DFT results

YScPt4Zn6 (space group Immm, #71)
functional: r2SCAN+SOC
remark: doubtful: it includes the strain energy of another functional's geometry
mixing energy relative to ScPt2Zn3 and YPt2Zn3 in the P6/mmm structure: 2.881 meV per atom